Crystal & Case & Method & Remark & Be 1s binding-energy shift from the defect-free crystal in the initial-state approximation (average of 2 atoms 1.2 Å from the defect center) [eV] & Initial-state Be 1s core-level binding energy shift relative to the pristine crystal, averaged over 2 atoms at 2.2 Å from the defect center (lower value of 2 inequivalent site types at that distance) [eV] & Initial-state Be 1s core-level binding energy shift relative to the pristine crystal for an atom 2.2 Å from the defect center (higher value of 2 inequivalent site types at that distance) [eV] & Initial-state Be 1s BE shift vs. pristine bulk (one atom, 2.4 Å from defect center) [eV] & Initial-state Be 1s BE shift vs. pristine bulk (one atom, 3.0 Å from defect center) [eV] & Be 1s binding-energy shift from the defect-free crystal in the initial-state approximation (average of 2 atoms 3.1 Å from the defect center) [eV] \\
\hline
wurtzite beryllia & H–vacancy defect pair (H$_\text{i}$–Vac$_\text{O}$), charge -1 & r²SCAN & such values missed their lab check, which had only other elements & -0.55 & -0.58 & -0.40 & -0.56 & -0.73 & -0.52 \\